{"compound": "MoSiC2", "space_group": "P63mc", "system": "(11-20) surface, 6.2 Å film", "method": "PBE", "E_surf [J m⁻²]": 1.79}
{"compound": "B2 RuAl", "system": "(110) face, 4.2-Å-thick slab", "method": "PBE", "E_surf [J m⁻²]": 2.38}
{"compound": "Ag₂BrI", "space_group": "R3m, No. 160", "system": "(112̄0) face, 4.5-Å-thick slab", "method": "PET-MAD-S 1.6+D3(BJ) (machine-learned potential)", "E_surf [J m⁻²]": 0.20}
{"compound": "TaNbAsP", "space_group": "Imm2, No. 44", "system": "(010) face, 6.9-Å-thick slab", "method": "PET-OMAD-S (machine-learned potential)", "E_surf [J m⁻²]": 2.59}
{"compound": "NbP", "space_group": "I41md", "system": "(110) surface, 5.9 Å film", "method": "PET-OMat-S (machine-learned potential)", "E_surf [J m⁻²]": 2.12}
{"compound": "SiC", "space_group": "Cm, No. 8", "system": "(010) face, 8.4-Å-thick slab", "observed": "SiC (hexagonal, P63mc): mean surface energy = 3 J/m²", "method": "PBE", "E_surf [J m⁻²]": 1.18}
{"compound": "Sn₂Si₃CGe₄", "space_group": "Cm, No. 8", "system": "(010) face, 7.8-Å-thick slab", "method": "PW91", "remark": "doubtful: it includes the strain energy of another functional's geometry", "E_surf [J m⁻²]": 0.66}
{"compound": "TiPdSi₂", "space_group": "Pmc2₁, No. 26", "system": "(010) face, 9.5-Å-thick slab", "method": "revPBE", "remark": "doubtful: it includes the strain energy of another functional's geometry", "E_surf [J m⁻²]": 1.18}
{"compound": "CsKS", "space_group": "F4̄3m, No. 216", "system": "(110) face, 5.5-Å-thick slab", "method": "RPBE", "E_surf [J m⁻²]": 0.16}
{"compound": "tetragonal WSi2", "space_group": "I4/mmm", "system": "(100) surface, 6.5 Å film", "method": "PBE", "E_surf [J m⁻²]": 2.69}
{"compound": "HfWO₄", "space_group": "I4̄m2, No. 119", "system": "(100) face, 8.1-Å-thick slab", "method": "MACE-MPA-0 (machine-learned potential)", "E_surf [J m⁻²]": 0.82}
{"compound": "PbCdSnTe₃", "space_group": "P3m1, No. 156", "system": "(112̄0) face, 4.4-Å-thick slab", "method": "r2SCAN", "E_surf [J m⁻²]": 0.14}
{"compound": "ZrPtGe₂", "space_group": "Pmn2₁, No. 31", "system": "(010) face, 12.4-Å-thick slab", "method": "r2SCAN+SOC", "remark": "doubtful: it includes the strain energy of another functional's geometry", "E_surf [J m⁻²]": 1.17}
{"compound": "C40 TaGe₂", "system": "(0001) face, 6.7-Å-thick slab", "method": "PET-OMAD-S (machine-learned potential)", "E_surf [J m⁻²]": 1.77}
{"compound": "PdPtS₂", "space_group": "Pmm2, No. 25", "system": "(110) face, 9.0-Å-thick slab", "method": "PET-OMAD-S (machine-learned potential)", "E_surf [J m⁻²]": 0.88}
{"compound": "WTiSi₂", "space_group": "P6̄m2, No. 187", "system": "(010) face, 8.9-Å-thick slab", "method": "PBE", "E_surf [J m⁻²]": 2.08}
{"compound": "Ga2PSb", "space_group": "R-3m", "system": "(11-20) surface, 3.7 Å film", "method": "RPBE+D3", "remark": "doubtful: it includes the strain energy of another functional's geometry", "E_surf [J m⁻²]": 0.55}
{"compound": "C38-type MnAlGe", "system": "(100) face, 7.7-Å-thick slab", "method": "LDA", "remark": "doubtful: it includes the strain energy of another functional's geometry", "E_surf [J m⁻²]": 1.74}
{"compound": "CSi3", "space_group": "R3m", "system": "(11-20) surface, 10.0 Å film", "method": "PBE", "remark": "doubtful: it includes the strain energy of another functional's geometry", "E_surf [J m⁻²]": 0.79}
{"compound": "CaF2-type CoSi₂", "system": "(110) face, 5.6-Å-thick slab", "method": "PET-MAD-S 1.6 (machine-learned potential)", "E_surf [J m⁻²]": 1.84}
{"compound": "RhCo", "space_group": "R3̄m, No. 166", "system": "(101̄0) face, 6.1-Å-thick slab", "method": "PBEsol", "remark": "doubtful: it includes the strain energy of another functional's geometry", "E_surf [J m⁻²]": 2.84}
{"compound": "GaAl₃Sb₄", "space_group": "R3m, No. 160", "system": "(112̄0) face, 6.5-Å-thick slab", "method": "PET-OMat-S (machine-learned potential)", "E_surf [J m⁻²]": 0.53}
{"compound": "AlB₂P₂As", "space_group": "P3m1, No. 156", "system": "(112̄0) face, 3.5-Å-thick slab", "method": "PBE+D3(BJ)", "remark": "doubtful: it includes the strain energy of another functional's geometry", "E_surf [J m⁻²]": 1.00}
{"compound": "Co5Ge2Si3", "space_group": "C2/m", "system": "(100) surface, 6.0 Å film", "method": "PBEsol", "E_surf [J m⁻²]": 0.82}
{"compound": "ZrN", "space_group": "P6₃/mmc, No. 194", "system": "(101̄0) face, 5.5-Å-thick slab", "method": "PBE", "E_surf [J m⁻²]": 1.94}
{"compound": "NbMo", "space_group": "I4₁/amd, No. 141", "system": "(110) face, 6.7-Å-thick slab", "method": "optB88-vdW", "remark": "doubtful: it includes the strain energy of another functional's geometry", "E_surf [J m⁻²]": 2.70}
{"compound": "wurtzite HgSe", "space_group": "P63mc", "system": "(11-20) surface, 8.7 Å film", "method": "PET-OMAD-S (machine-learned potential)", "E_surf [J m⁻²]": 0.15}
{"compound": "AgCuAl2", "space_group": "Pmmm", "system": "(110) surface, 8.2 Å film", "method": "LDA", "remark": "doubtful: it includes the strain energy of another functional's geometry", "E_surf [J m⁻²]": 1.31}
{"compound": "HfTa₂Si₆", "space_group": "C222, No. 21", "system": "(001) face, 6.6-Å-thick slab", "method": "PET-MAD-S 1.6 (machine-learned potential)", "E_surf [J m⁻²]": 2.30}
{"compound": "SiO2", "space_group": "Pna21", "system": "(100) surface, 12.7 Å film", "observed": "SiO2 (amorphous): mean surface energy = 0.259 J/m² (296 K, heat of solution)", "method": "PET-MAD-S 1.6 (machine-learned potential)", "E_surf [J m⁻²]": 2.20}
{"compound": "MgCd₂SeTe₂", "space_group": "Cm, No. 8", "system": "(010) face, 6.7-Å-thick slab", "method": "PBE", "remark": "doubtful: it includes the strain energy of another functional's geometry", "E_surf [J m⁻²]": 0.27}
{"compound": "Ga₃P₂As", "space_group": "Imm2, No. 44", "system": "(010) face, 11.7-Å-thick slab", "method": "LDA", "E_surf [J m⁻²]": 1.00}